| formula | system | theory | remark | enthalpy at 298 K relative to the separated reactants [kJ/mol] |
|---|---|---|---|---|
| the reactant complex of the gas-phase abstraction ZnCl2 + CH3 → ZnCl + CH3Cl | doublet | PW6B95-D3(BJ)//ωB97X-D3(BJ) | not checked against measurements | -29.5 |
| reactant complex of the gas-phase oxidative addition Ru(chd)(CO)2 + NH3 → RuH(NH2)(chd)(CO)2 | singlet; chd: 1,3-cyclohexadiene | ωB97M-V//ωB97X-D3(BJ) | not checked against measurements | -97.6 |
| reactant-side complex (Al(CH3)3 + SiH3OH → Al(OSiH3)(CH3)2 + CH4, gas phase) | singlet; second reactant: a molecular model of a lone silanol, in its smallest model; surface modeled: silica | PBE0-D3(BJ)//ωB97X-D3(BJ) | not checked against measurements | -64.8 |
| pre-reaction complex of the gas-phase insertion AlF3 + SiCl2 → Al(SiCl2F)F2 | singlet | PW6B95-D3(BJ)//ωB97X-D3(BJ) | not checked against measurements | -119.8 |
| reactant complex of the gas-phase reaction HfCpCl3 + Si(OH)(CH3)(OSiH3)2 → Hf(OSi(CH3)(OSiH3)2)Cl3 + CpH | singlet; second reactant: a molecular model of a silanol beside a methyl; surface modeled: a low-k organosilicate | r2SCAN-D4//ωB97X-D3(BJ) | not checked against measurements | -54.4 |
| reactant complex of the gas-phase abstraction Rh(cod)Cp + H → Rh(cyclo[CH2CH2CHCHCH2CHCHCH])Cp + H2 | doublet; cod: 1,5-cyclooctadiene | ωB97M-V//ωB97X-D3(BJ) | not checked against measurements | 1.0 |
| intermediate in the gas-phase ligand-exchange reaction MoBr4 + BH3 → MoHBr3 + BH2Br | triplet, with both the old and the new bonds | r2SCAN-D4//ωB97X-D3(BJ) (ωB97X-V for some structures) | not checked against measurements | -76.9 |
| initial complex formed between CoCl2 and NH3 in the gas phase before the oxidative-addition step that yields CoH(NH2)Cl2 | quartet | PW6B95-D3(BJ)//ωB97X-D3(BJ) | not checked against measurements | -110.5 |
| the product complex of the gas-phase reaction Si(CH3)2(N(CH3)2)2 + Si(O)(OSiH3)3 → Si(CH3)2(N(CH3)2)(N(CH2)(CH3)) + Si(OH)(OSiH3)3 | doublet; second reactant: a molecular model of a non-bridging oxygen, which is an Si-O radical; surface modeled: silica | PBE0-D3(BJ)//ωB97X-D3(BJ) | not checked against measurements | -172.4 |
| the reactant complex of the gas-phase insertion HfI4 + SiCl2 → Hf(SiCl2I)I3 | singlet | PBE0-D3(BJ)//ωB97X-D3(BJ) | not checked against measurements | -50.1 |
| the product complex of the gas-phase protolysis Mo(CH2CHCH2)Cp(CO)2 + HCl → MoCpCl(CO)2 + CH3CHCH2 | singlet | PW6B95-D3(BJ)//ωB97X-D3(BJ) | not checked against measurements | -76.6 |
| an intermediate of the gas-phase ligand exchange HfF4 + Al(CH3)3 → Hf(CH3)F3 + Al(CH3)2F | singlet, with both the old and the new bonds | ωB97M-V//ωB97X-D3(BJ) | not checked against measurements | -94.5 |
| reactant complex of the gas-phase reaction Ru(EtCp)2 + C6H5OH → Ru(OC6H5)(EtCp) + EtCpH | singlet; second reactant: a molecular model of a phenolic hydroxyl; surface modeled: an oxidised carbon mask, or a resist; EtCpH: 1-ethylcyclopentadiene | PBE0-D3(BJ)//ωB97X-D3(BJ) | not checked against measurements | -32.7 |
| product complex that precedes separation into MoOF3 and SiF(OSiH3)3 in the vapor-phase MoOF4 + Si(OSiH3)3 reaction | doublet; second reactant: a molecular model of an E′ centre, which is a threefold Si with an unpaired electron; surface modeled: silica | ωB97M-V//ωB97X-D3(BJ) | not checked against measurements | -375.0 |
| product complex for the gas-phase ligand-exchange reaction Ir(CH2CHCH2)(CO)3 + SiH2Cl2 → IrCl(CO)3 + SiH2ClCH2CHCH2 | singlet | ωB97M-V//ωB97X-D3(BJ) | not checked against measurements | -19.2 |
| the product complex of the gas-phase ligand exchange TiF4 + Al(CH3)2Cl → TiClF3 + Al(CH3)2F | singlet | PW6B95-D3(BJ)//ωB97X-D3(BJ) | not checked against measurements | -102.8 |
| reactant complex of the gas-phase abstraction Ru(EtCp)2 + H → Ru(cyclo[C(CHCH3)CHCHCHCH])(EtCp) + H2 | doublet | PBE0-D3(BJ)//ωB97X-D3(BJ) | not checked against measurements | -1.4 |
| reactant complex of the gas-phase reaction Hf(N(CH3)2)3Cp + Si(OH)(NH2)3 → Hf(OSi(NH2)3)(N(CH3)2)2Cp + HN(CH3)2 | singlet; second reactant: a molecular model of a silanol on nitride; surface modeled: silicon nitride | r2SCAN-D4//ωB97X-D3(BJ) | not checked against measurements | -39.8 |
| an intermediate of the gas-phase addition MoOCl3 + BH3 → MoH(BH2O)Cl3 | doublet, with both the old and the new bonds | PBE0-D3(BJ)//ωB97X-D3(BJ) | not checked against measurements | -88.7 |
| gas-phase complex formed between Al(CH3)3 and SiF(OH)(OSiH3)2 before they react to yield Al(OSiF(OSiH3)2)(CH3)2 and CH4 | singlet; second reactant: a molecular model of a silanol beside a fluoride; surface modeled: silica | r2SCAN-D4//ωB97X-D3(BJ) | not checked against measurements | -70.2 |
| gas-phase complex formed between Al(CH3)3 and Si(OH)(NH2)3 before they react to yield Al(OSi(NH2)3)(CH3)2 and CH4 | singlet; second reactant: a molecular model of a silanol on nitride; surface modeled: silicon nitride | PW6B95-D3(BJ)//ωB97X-D3(BJ) | not checked against measurements | -106.4 |
| pre-reactive complex for gas-phase ligand exchange between TaBr5 and AlI3 to form TaBr4I and AlBrI2 | singlet | PBE0-D3(BJ)//ωB97X-D3(BJ) | not checked against measurements | -52.9 |
| TaF5·CH3CH(CH3)OH adduct preceding gas-phase protolysis to Ta(CH3CH(CH3)O)F4 and HF | singlet | PBE0-D3(BJ)//ωB97X-D3(BJ) | not checked against measurements | -107.5 |
| intermediate in the gas-phase ligand-exchange reaction NbCl5 + AlH(CH3)2 → NbHCl4 + Al(CH3)2Cl | singlet, with both the old and the new bonds | PBE0-D3(BJ)//ωB97X-D3(BJ) | not checked against measurements | -140.2 |
| reactant complex of the gas-phase protolysis Cu(iPr-amd) + CH3OH → Cu(CH3O) + HiPr-amd | singlet; HiPr-amd: N,N'-diisopropylacetamidine, iPr-amd: N,N'-diisopropylacetamidinate | ωB97M-V//ωB97X-D3(BJ) | not checked against measurements | -86.9 |
| the reactant complex of the gas-phase abstraction CuCl + SiH3 → Cu + SiH3Cl | doublet | PW6B95-D3(BJ)//ωB97X-D3(BJ) | not checked against measurements | -120.1 |
| the reactant complex of the gas-phase ligand exchange IrF6 + SiH3N(CH3)2 → Ir(N(CH3)2)F5 + SiH3F | quartet | PBE0-D3(BJ)//ωB97X-D3(BJ) | not checked against measurements; strong spin-orbit coupling is left out | -118.6 |
| reactant complex of the gas-phase reaction CoCp(CO) + Si(OH)(NH2)3 → CoH(OSi(NH2)3)Cp(CO) | triplet; second reactant: a molecular model of a silanol on nitride; surface modeled: silicon nitride | ωB97M-V//ωB97X-D3(BJ) | not checked against measurements | -64.3 |
| pre-reaction complex of the gas-phase insertion Si2H6 + SiH2 → Si3H8 | singlet | r2SCAN-D4//ωB97X-D3(BJ) | not checked against measurements | -80.8 |
| product complex for the gas-phase ligand-exchange reaction WCl6 + Zn(C2H5)2 → W(C2H5)Cl5 + Zn(C2H5)Cl | singlet | r2SCAN-D4//ωB97X-D3(BJ) | not checked against measurements | -89.2 |
| an intermediate of the gas-phase ligand exchange CoCp2 + AlH3 → CoHCp + AlH2Cp | doublet, with both the old and the new bonds | ωB97M-V//ωB97X-D3(BJ) | not checked against measurements | -60.0 |
| pre-reactive complex for the protonolysis reaction WO2Cl2 + HCOOH → WO2(HCOO)Cl + HCl in the gas phase | singlet | PW6B95-D3(BJ)//ωB97X-D3(BJ) | not checked against measurements | -59.3 |